Calculated properties

## Rb2SeF4Br2 (I4/mmm), Ba substituting for Rb, 1 in 8
HSE06 hybrid DFT results
remark: doubtful
M_tot per cell: 1 Bohr magnetons